Computed values

We ran DFT-r2SCAN on Sc3Zn7Ga4 in C2/m and found that its nearest neighbours (Zn–Ga) is 2.42 Å, its nearest neighbours (Zn–Zn) is 2.54 Å and its nearest neighbours (Sc–Ga) is 2.93 Å.

We ran r2SCAN+U on Ba4SrMn2O9 in P321 and found that its electron density of states mass is 13 m_e, its effective density of conduction states at 300 K is 1.1e+21 per cm³, its distance to the next conduction band of its spin is 0.00 eV, its hole mass is 7.9 m_e, its hole density of states mass is 5.3 m_e and its effective density of valence states at 300 K is 3.1e+20 per cm³.

When Ag3UI2Cl6 in C2/m is calculated with r2SCAN+U, the magnetisation is 0.032 T.

When monoclinic GaV$_{2}$O$_{6}$ in Cm is calculated with r2SCAN+U, the mean electron effective mass is 3.00 electron masses.

We ran DFT-r2SCAN on SrHfO3 in R-3 and found that its nearest neighbours (Hf–O) is 2.05 Å and its nearest neighbours (Sr–O) is 2.45 Å.

When rhombohedral gadolinium nickelate in R$\bar{3}$c is calculated with r2SCAN+U, the shear modulus is 77.2 GPa, the Young's modulus is 204 GPa, the Poisson ratio is 0.32, the density is 8.19 g/cm³, the hydrostatic bulk modulus is 187 GPa and the universal anisotropy index is 0.21.

We ran r2SCAN+rVV10 on bcc elemental bismuth and found that its formation energy is 0.19 eV per atom.

When A15 Mo$_{3}$Ir is calculated with DFT-r2SCAN, the shear modulus is 118 GPa, the Young's modulus is 313 GPa, the Poisson ratio is 0.33, the density is 13 g/cm³, the hydrostatic bulk modulus is 299 GPa and the universal anisotropy index is 0.62.

We ran r2SCAN+rVV10 on rhombohedral La$_{2}$PtS in R$\bar{3}$m and found that its states at Fermi level with spin-orbit coupling is 0.42 per eV per atom and its cohesive energy with spin-orbit coupling is 5.97 eV/atom.

We ran DFT-HSE06 on C21H14N2O2 in P-1 and found that its computed band gap is 1.83 eV.

When orthorhombic YCoSi in Pnma is calculated with DFT-r2SCAN, the resistivity times mean free path along worst axis is 32.3 ×10⁻¹⁶ Ω m².

We ran DFT-r2SCAN on tetragonal PdSb$_{2}$O$_{4}$ in P4/ncc and found that its states at Fermi level with spin-orbit coupling is 0.11 per eV per atom.

We ran DFT-r2SCAN on triclinic LaCoN$_{3}$ in P$\bar{1}$ and found that its electron mass (at 12° from [111]) is 0.51 m_e, its electron mass (at 15° from [11−1]) is 2.1 m_e and its electron mass (at 22° from [1−10]) is 4.7 m_e.

We ran DFT-r2SCAN on tetragonal CaAuZnSi$_{2}$ in I$\bar{4}$m2 and found that its interband ε2 (0.5 eV) is 14, its interband ε2 (0.75 eV) is 9.6, its interband ε2 (1 eV) is 11, its interband ε2 (1.25 eV) is 10, its interband ε2 (1.5 eV) is 17 and its interband ε2 (2 eV) is 15.

We ran DFT-r2SCAN on orthorhombic LiWSbO$_{6}$ in Pbcn and found that its computed band gap is 3.27 eV.

When 1T-Sc$_{2}$CCl$_{2}$ is calculated with r2SCAN + SOC, the r2SCAN gap with the coupling is 1.10 eV.